olivine-type BeAl2O4: theory against experiment

### Formation energy
| source | value | notes |
|---|---|---|
| lab | -2291.2 kJ/mol, or -3.3923 eV/atom | formation enthalpy, 298 K |
| r2SCAN+U | -3.317 eV/atom | calculated |
| DFT-PBE | -2.928 eV/atom | calculated |
| DFT-r2SCAN | -3.232 eV/atom | calculated |
| rev-vdW-DF2 | -3.155 eV/atom | calculated |
| r2SCAN+D4 | -3.282 eV/atom | calculated |
| PBE0 | -3.104 eV/atom | calculated |
| BEEF-vdW, with its ensemble's spread | -2.96 eV/atom | calculated |
| DFT (LDA) | -3.341 eV/atom | calculated |
| DFT-PBEsol | -3.037 eV/atom | calculated |
| LAK | -3.19 eV/atom | calculated |
| DFT-HSE06 | -3.092 eV/atom | calculated |
| vdW-DF2 | -3.3 eV/atom | calculated |
| vdW-DF-cx | -3.105 eV/atom | calculated |
| B3LYP | -3.309 eV/atom | calculated |